Computed values

| compound | space group | system | method | remark | result |
|---|---|---|---|---|---|
| orthorhombic AuKSe(100) | No. 63 | 9.7 Å film | HSE12s | - | ionization potential (IP) 4.9 eV |
| Y3Zn2Ga4 | C2/m | In substituting for Ga (next to 2 Ga and 1 Zn), 1 in 12 | r²SCAN+rVV10 | - | density of states within about 0.4 eV of the Fermi energy 0.424 states/eV per atom |
| monoclinic Sn₃V₂Te₁₀ | No. 12 | - | HSE06 | - | net magnetization 0.2 μ_B/atom |
| NaFeF3 | Pnma | (100) surface, 11.3 Å film | HISS | - | highest spin moment of any atom 3.603 μ_B |
| TiInAgS₃ | - | film, in (010) orientation,, about 8 Å thick (on the ordered crystal's own axes) | LDA | doubtful | workfunction 4.7 eV |
| monoclinic Al₂InPd₈(100) | No. 12 | 12.9 Å film | HSE12 | - | computed bandgap 0.0 eV |
| tetragonal Zn₂Pt₂Ba(100) | No. 139 | 6.5 Å film | GGA-PBEsol | - | specific surface energy 1.0 J m-2 |
| tetragonal Mo₂WTa(110) | No. 123 | 4.5 Å film | HSE06 | doubtful: it includes the strain energy of another functional's geometry | specific surface energy 3.3 J m-2 |
| Mg2PdSn2 | I41/amd | (101) surface, 9.1 Å film | sX-LDA | - | density of states within about 0.2 eV of the Fermi energy 0.179 states/eV per atom |
| trigonal CoAgK₂H₆ | No. 164 | neutral native K interstitial, 30-atom cell, from the pure elements | LDA | doubtful: it includes the strain energy of another functional's geometry | formation enthalpy 0.7 eV |
| K2HF | R-3m | neutral H vacancy, 52-atom cell | HSE06 | - | computed largest E_g near the Fermi energy 3.014 eV; computed highest occupied to lowest unoccupied eigenvalue gap 1.406 eV; total spin magnetic moment of the cell 1 μ_B; highest spin moment of any atom 0.018 μ_B |
| Th2N2S | P-3m1 | (11-20) surface, 15.9 Å film | HSE06 | - | ionization potential (IP) 4.1 eV |
| rhombohedral Cu₂AgNi(11-20) | No. 166 | 6.6 Å film | GGA-PBEsol | - | workfunction 4.5 eV |
| hexagonal Zr₈Sc(10-10) | No. 191 | 22.3 Å film | HSE12 | - | density of states within about 0.2 eV of the Fermi energy 0.642 states/eV per atom |
| monoclinic Mo₃Ti₂S₁₀ | No. 8 | 2D slab, 1 layer | HSE06+D3(BJ) | - | ionization potential (IP) 6.3 eV |
| IrRh | R-3m | neutral Ir vacancy, 32-atom cell, Rh-rich | GGA-PBEsol | doubtful | formation enthalpy 1.9 eV |
| tetragonal Al₂Cu₄TiSc | No. 141 | - | GGA-PBEsol | without LO-TO splitting | top zone-centre optical mode 318 cm⁻¹ |
| orthorhombic BiSb₅Te₈ | No. 71 | - | r²SCAN | - | formation enthalpy -0.1 eV per atom |
| Ru4FeAl5 | P4/mmm | (110) surface, 8.4 Å film | HSE06 | - | density of states within about 0.2 eV of the Fermi energy 0.337 states/eV per atom; degree of spin polarisation around E_F -13.30 %; highest spin moment of any atom 2.992 μ_B |
| monoclinic Ge₇S₂SeTe₄ | No. 8 | neutral native Te interstitial, 42-atom cell | r²SCAN | - | computed largest E_g near the Fermi energy 0.224 eV; computed highest occupied to lowest unoccupied eigenvalue gap 0.000 eV |
| monoclinic ordered BeSnP₀.₅As₁.₅ | No. 5 | P-site Te, 1 in 6 | TM | - | computed largest E_g near the Fermi energy 0.789 eV; computed highest occupied to lowest unoccupied eigenvalue gap 0.000 eV |
| rhombohedral BiInRb₂Br₆ | No. 146 | - | PET-MAD-S 1.6 (machine-learned potential) | - | c44 8.47 GPa; highest zone-center phonon frequency of the computed cell 153.6 cm⁻¹; ν (Hill average) 0.322; isotropic aggregate V_P 2.302 km/s; v_t (polycrystal) 1.179 km/s; θ_D from elastic constants 115.2 K |
| cubic Cu₂P(111) | No. 225 | 15.6 Å film | GGA-PBEsol | - | density of states within about 0.2 eV of the Fermi energy 0.442 states/eV per atom |
| tetragonal ordered Hf₀.₅Zr₂.₅AuN | No. 139 | - | MS2 | - | density of states within about 0.4 eV of the Fermi energy 0.642 states/eV per atom |